Computed values

When Pb at the Ni position (Pb_Ni) in awaruite (FeNi₃) (1 in 24) is calculated with AM05, the DOS near E_F (about ±0.4 eV) is 0.980 states/eV per atom, the spin polarization P close to the Fermi level is -62.90 % and the highest spin moment of any atom is 2.862 Bohr magnetons.
When a neutral Ag monovacancy (V_Ag) (site 1 of 2) in Ag₂Ba₄O [P2₁/m] (28-atom cell) is calculated with r2SCAN meta-GGA, the DOS near E_F (about ±0.4 eV) is 0.720 states/eV per atom.
We ran HISS on a neutral Ga monovacancy (V_Ga) in BFe₆Ga₂ [P31m] (27-atom cell) and found that its DOS near E_F (about ±0.4 eV) is 0.196 states/eV per atom, its spin polarization P close to the Fermi level is -34.78 % and its highest spin moment of any atom is 3.152 Bohr magnetons.
When Mn substituting for Ni (4-fold site) in Ni3S4 [I41/amd] (1 in 12) is calculated with r2SCAN meta-GGA, the DOS near E_F (about ±0.4 eV) is 0.554 states/eV per atom.
We ran r2SCAN+SOC on Ga substituting for Si in BaZnSi [P63/mmc] (12.5% Ga) and found that its DOS near E_F (about ±0.4 eV) is 0.394 states/eV per atom.
When Al₂NbV [P4/mmm] is calculated with HSE06 hybrid DFT, the DOS near E_F (about ±0.4 eV) is 0.476 states/eV per atom.
We ran r2SCAN meta-GGA on a neutral As monovacancy (V_As) (5-fold site) in As₃GeHf₂ [P4̄m2] (24-atom cell) and found that its DOS near E_F (about ±0.4 eV) is 0.269 states/eV per atom.
We ran revTPSS on a neutral Ti monovacancy (V_Ti) in C49 Si₂Ti (30-atom cell) and found that its DOS near E_F (about ±0.4 eV) is 0.282 states/eV per atom.